Simulation summary

At the BEEF-vdW on rescaled rev-vdW-DF2 geometries level, a layer of atomic nitrogen on the (100) surface of molybdenum (10.1 N/nm²) (remark: the same calculation in rev-vdW-DF2 missed its lab check on pure metals) shows a mean E_ads per N from NH3(g) with release of 3/2 H2(g), negative for exothermic adsorption of -0.94 eV.